formula; space group; method; density of electronic states g(E) within roughly 0.2 eV on either side of the Fermi level [states/eV per atom]
NbVRuC; P-6m2, no. 187; r²SCAN+SOC; 0.673